Simulation summary

DFT-r2SCAN predicts that one hydrogen atom captured by a single vacancy in cubic Mo (space group Im-3m, #229) (hydrogen with 5 Mo in its first coordination shell) has a minimum H-Mo distance of 1.88 Å and a d(H–V_Mo) with the vacancy at the nearest ideal Mo site of 1.26 Å.